Simulation summary

Task: estimate the rev-vdW-DF2 result for C2H4 adsorbed on the Al/Sc-terminated Al3Sc(111) surface.
Answer: ΔE_ZPE upon adsorption 0.01 eV, Bader net charge Q_ads -1.36 e, ΔΦ_ads at an area of 1.16 nm² per adsorbate -0.32 eV and upper end of the adsorbate's harmonic vibrational spectrum 2983 1/cm